lutetium tantalate in P2/c, (001) facet, 7.9 Å thick film | PBE | electron affinity 3.07 eV
Li4SnGe3N4O4 in P1 | PBEsol | density 4.402 g/cm³ | mean distance to the nearest neighbour 1.837 Å | lattice constant a 5.076 Å | lattice constant b 5.500 Å | lattice constant c 6.545 Å | mean distance from Sn to its 4 nearest neighbours 2.030 Å
ZrTaC₂ in P4/mmm | PET-OMAD-S (machine-learned potential) | volume 11.7 Å³ per atom
MgInAlO₄ in R3m, neutral In_Al, 28-atom supercell, elemental reference states | SevenNet-0 (machine-learned potential) | formation energy 4.11 eV
ZnSiO3 in R32, Ga substituting for Si, 1 in 8 | PBEsol | lattice constant a 4.933 Å | lattice constant c 12.88 Å | mean distance from the doped site to its 6 nearest neighbours 1.990 Å | change in volume per atom 1.499 %
TiMoTe₄ in P-6m2 | rev-vdW-DF2 | lattice constant a 3.637 Å | lattice constant c 13.79 Å
AgW₃ in Fm-3m | vdW-DF-cx (remark: doubtful: the cell and its end members may not have kept one structure) | energy of mixing from W and Ag in the Im-3m structure 671.6 meV/atom
GaAlP₂ in P3m1, (11-20) facet, 7.8 Å thick film | PBE+D3(BJ) | electron affinity 3.92 eV
Zn2TiSnO6 in R3 | PBEsol | mean electronic relative permittivity 5.567 | long-wavelength refractive index (mean over directions) 2.359 | birefringence (extraordinary less ordinary index) -0.060
aluminum arsenide, (110) facet, 6.1 Å thick film | PBEsol | electron affinity 5.16 eV; vs measured: AlAs (F-43m): electron affinity = 3.5 eV (300 K)
3R-molybdenum diselenide, nanosheet, N = 4 layers | HSE06@PBE (remark: doubtful) | electron affinity 3.59 eV
germanium, (001) facet, 10.1-Å-thick slab passivated with hydrogen | LDA | ionization energy 4.92 eV
Al3P2As in Imm2, (010) surface, 17.6 Å film | PBE0@PBE | ionization energy 6.30 eV
FeRu in P4/mmm | PBEsol | density 11.13 g/cm³ | mean distance to the nearest neighbour 2.539 Å | mean distance from Ru to its 12 nearest neighbours 2.549 Å | mean distance from Fe to its 12 nearest neighbours 2.549 Å
InGaSb2 in Cm, (010) surface, 5.7 Å film | PBEsol | work function 4.36 eV
RuPt₂RhNi₂ in C2 | PBEsol | magnetic moment 0.17 μB per atom
Al₂NP in R3m, (11-20) facet, 6.9 Å thick film | PBEsol | calculated band gap 1.33 eV
Si2GeSn in P3m1, (11-20) surface, 8.2 Å film, hydrogen-capped | rVV10 | electron affinity 3.50 eV
Fe₄Ni, thin (100)-oriented layer, around 12 Å thick, {211} surface in the parent cubic setting, substitutional Mn on the outermost Fe sites | PBEsol | work function 4.53 eV
manganese antimonide in P6₃/mmc, (11-20) facet, 8.0 Å thick film | SevenNet-0 (machine-learned potential) | surface energy 0.88 J/m²
rutile molybdenum dioxide, (100) facet, 11.7 Å thick film | PBE | density of states within about 0.2 eV of the Fermi level 0.384 states/eV per atom | spin polarisation near the Fermi level 29.41 % | largest spin moment on one atom 1.832 μB
TaNbAsP in Imm2, (100) facet, 5.1 Å thick film | PBE | surface energy 2.40 J/m²
IrPd2NiGe2 in P-4m2 | optB88-vdW | density of states within about 0.2 eV of the Fermi level 0.363 states/eV per atom
Li₃Al₂ in R-3m, Fe_Al, in-plane biaxial strain of +1%, (0001) orientation (pseudocubic {111}), 1-in-14 substitution | PBEsol | density of states within about 0.4 eV of the Fermi level 0.311 states/eV per atom | spin polarisation near the Fermi level -21.65 % | net spin moment of the cell 2.425 μB | largest spin moment on one atom 2.244 μB